First-principles data

Formula & Space group & Functional & Result \\
\hline
hexagonal Ag$_3$In$_5$ & P6$_3$/mcm & DFT (r2SCAN) & nearest neighbours (In–In) 2.86 Å; nearest neighbours (Ag–In) 2.94 Å \\
ScCu4Zn & F-43m & DFT (r2SCAN) & nearest neighbours (Cu–Cu) 2.42 Å; nearest neighbours (Cu–Zn) 2.85 Å; nearest neighbours (Sc–Cu) 2.85 Å \\
VNi6Rh & Amm2 & DFT (r2SCAN) & nearest neighbours (Ni–Ni) 2.47 Å; nearest neighbours (V–Ni) 2.49 Å; nearest neighbours (V–Rh) 2.49 Å \\
tetragonal Ti$_2$CrRh & P4/mmm & DFT (r2SCAN) & nearest neighbours (Ti–Cr) 2.63 Å; nearest neighbours (Ti–Rh) 2.68 Å \\
TaFeRhGa & F-43m & DFT (r2SCAN) & nearest neighbours (Fe–Ga) 2.64 Å; nearest neighbours (Ta–Fe) 2.64 Å; nearest neighbours (Ta–Rh) 2.64 Å \\
cubic K$_4$SrNp$_3$O$_{12}$ & Im$\bar{3}$m & DFT (r2SCAN) & nearest neighbours (Np–O) 1.91 Å; nearest neighbours (Sr–O) 2.41 Å; nearest neighbours (K–O) 3.05 Å \\
monoclinic LaAu$_2$O$_4$ & C2/c & DFT (r2SCAN) & nearest neighbours (Au–O) 2.01 Å; nearest neighbours (La–O) 2.52 Å \\
Cu3InSe4 & I-42m & DFT (r2SCAN) & nearest neighbours (Cu–Se) 2.38 Å; nearest neighbours (In–Se) 2.61 Å \\
orthorhombic K$_2$Pa$_2$S$_5$ & Cmce & r²SCAN+rVV10 & nearest neighbours (Pa–S) 2.72 Å; nearest neighbours (K–S) 3.16 Å \\
orthorhombic Ag$_6$InO$_8$(NO$_3$) & Fmm2 & DFT (r2SCAN) & nearest neighbours (N–O) 1.25 Å; nearest neighbours (Ag–O) 2.06 Å; nearest neighbours (In–O) 2.34 Å \\
tetragonal In$_4$As$_3$S & I$\bar{4}$2m & r²SCAN+rVV10 & nearest neighbours (In–As) 2.65 Å; nearest neighbours (In–S) 2.65 Å \\
cubic Ba$_{12}$Au$_6$Bi & Im$\bar{3}$ & DFT (r2SCAN) & nearest neighbours (Au–Au) 2.95 Å; nearest neighbours (Ba–Au) 3.20 Å; nearest neighbours (Ba–Bi) 4.11 Å \\
orthorhombic Ti$_2$Zn$_3$Ga$_3$ & Pmmm & DFT (r2SCAN) & nearest neighbours (Zn–Ga) 2.71 Å; nearest neighbours (Ti–Ga) 2.72 Å \\
monoclinic BaSbP & P2$_1$/m & r²SCAN+rVV10 & nearest neighbours (P–P) 2.34 Å; nearest neighbours (Sb–Sb) 2.87 Å; nearest neighbours (Ba–P) 3.32 Å \\
HfTa2Mo & P4/mmm & DFT (r2SCAN) & nearest neighbours (Ta–Mo) 2.76 Å; nearest neighbours (Hf–Ta) 3.01 Å \\
monoclinic BaMg$_3$(P$_2$O$_7$)$_2$ & P2$_1$/c & DFT (r2SCAN) & nearest neighbours (P–O) 1.51 Å; nearest neighbours (Mg–O) 2.06 Å; nearest neighbours (Ba–O) 2.71 Å \\